Computed values

crystal	system	method	remark	Bader charge of the attacked Nb [e]	Bader charge of the leaving O [e]
amorphous-phase Nb2O5	reaction Nb-O + CH3OH → Nb-OCH3 + H-O of one molecule with one Nb-O bond, at one 3.39 Å bond picked for a low transition state, with the attacked Nb bonded to 5 O, and the leaving O to 2 Nb at angles of 113° and 134° to the bond, before the molecule comes	r²SCAN+rVV10	a learned potential made the glass	2.77	-1.09